Computed values

crystal; space group; theory; E_f [eV per atom]
VMn3Sn2C2; P3m1; PET-OMat-S (machine-learned potential); -0.10